formula	symmetry	method	remark	formation enthalpy [eV atom⁻¹]
Ag₃BiS₃	R3c	MS2	doubtful: it includes the strain energy of another functional's geometry	-0.08
Mg₂HgZnSe₄	Cm	PET-OMat-S (machine-learned potential)	-	-0.83